Calculated properties

- Pt5CoSb (space group #123): r²SCAN with spin–orbit coupling magnetic anisotropy constant 1.09 MJ/m³, magnetic anisotropy energy 0.79 meV per magnetic atom
- MgMn2AuN (space group P4/mmm): r²SCAN with spin–orbit coupling magnetic anisotropy constant 3.28 MJ/m³, magnetic anisotropy energy 0.71 meV per magnetic atom
- Hf2CoPd (space group C2/m): r²SCAN with spin–orbit coupling magnetic anisotropy constant 0.22 MJ/m³, magnetic anisotropy energy 0.093 meV per magnetic atom
- In2FeSbO7 (space group #74): r²SCAN with spin–orbit coupling magnetic anisotropy constant 0.20 MJ/m³, magnetic anisotropy energy 0.16 meV per magnetic atom
- Ga2PdRh4Sc (space group #123): r²SCAN with spin–orbit coupling magnetic anisotropy constant 0.35 MJ/m³, magnetic anisotropy energy 0.050 meV per magnetic atom
- α-FeO2H: r²SCAN with spin–orbit coupling magnetic anisotropy constant 0.16 MJ/m³, magnetic anisotropy energy 0.036 meV per magnetic atom [measured: magnetic anisotropy constant 0.06 MJ/m³ (α (goethite))]
- Pt8Fe2V (space group #12): r²SCAN with spin–orbit coupling magnetic anisotropy constant 4.75 MJ/m³, magnetic anisotropy energy 1.6 meV per magnetic atom, magnetic anisotropy field 25 T, magnetic hardness parameter 5.11, bound on the energy product 45 kJ/m³
- PtPd3Ni2 (space group #12): r²SCAN with spin–orbit coupling magnetic anisotropy constant 1.25 MJ/m³, magnetic anisotropy energy 0.32 meV per magnetic atom, magnetic anisotropy field 7.3 T, magnetic hardness parameter 2.92, bound on the energy product 37 kJ/m³
- PdFeTi2 (space group #123): r²SCAN with spin–orbit coupling magnetic anisotropy constant -0.011 MJ/m³, magnetic anisotropy energy -0.0039 meV per magnetic atom
- Fe4V2GeSi (space group #123): r²SCAN with spin–orbit coupling magnetic anisotropy constant 0.012 MJ/m³, magnetic anisotropy energy 0.0017 meV per magnetic atom
- Ni9Co2Fe (space group #123): r²SCAN with spin–orbit coupling magnetic anisotropy constant 0.66 MJ/m³, magnetic anisotropy energy 0.044 meV per magnetic atom, magnetic anisotropy field 1.3 T, magnetic hardness parameter 0.73, bound on the energy product 312 kJ/m³
- VPdSe4 (space group #8): r²SCAN with spin–orbit coupling magnetic anisotropy constant 0.027 MJ/m³, magnetic anisotropy energy 0.021 meV per magnetic atom